Simulation summary

## amorphous ZnSnO3, reaction Zn-O + NH3 → Zn-NH2 + H-O of one molecule with one Zn-O bond, at one 2.09 Å bond picked as typical, with the attacked Zn bonded to 4 O, and the leaving O to 2 Sn and 1 Zn at angles of 95° and 140° to the bond
rev-vdW-DF2 on r²SCAN+rVV10 geometries results
remark: barely checked against measurements; a learned potential made the glass; other bonds change too; probably about 0.2 eV too low, to judge by coupled cluster on molecules; the search is unsure in glasses with a metal
transition-state energy relative to the gas-phase molecule and pristine glass: 1.90 eV
reaction barrier measured from the molecule's most stable state beside the bond: 0.44 eV

## x = 1.75 composition of a-SiOₓ modeled by Si$_{40}$O$_{70}$, reaction Si-O + HBr → Si-Br + H-O of one molecule with one Si-O bond, one bond picked for low TS energy, r = 1.65 Å, attacked Si coordination: 3 O + 1 Si, leaving O coordination: 2 Si, angle at leaving atom: 135°
PBE0-D3(BJ) on r²SCAN+rVV10 geometries results
remark: barely checked against measurements; the glass is a bond-switching model; probably about 0.2 eV too low, to judge by coupled cluster on molecules
transition-state energy relative to the gas-phase molecule and pristine glass: 0.28 eV
reaction barrier measured from the molecule's most stable state beside the bond: 0.46 eV

## densified amorphous SiO2, reaction Si-O + HCl → Si-Cl + H-O of one molecule with one Si-O bond, at one 1.63 Å bond picked as typical, with the attacked Si bonded to 4 O, and the leaving O to 2 Si at an angle of 124° to the bond
rev-vdW-DF2 on r²SCAN+rVV10 geometries results
remark: barely checked against measurements; the glass is a bond-switching model; probably about 0.2 eV too low, to judge by coupled cluster on molecules; the attacked bond doesn't fully break
transition-state energy relative to the gas-phase molecule and pristine glass: 2.22 eV
reaction barrier measured from the molecule's most stable state beside the bond: 0.89 eV